HSE06 + spin-orbit coupling run on Sr2MgAsP [Cmc21] finished: intrinsic carrier density at 900 K = 1e+15 per cm³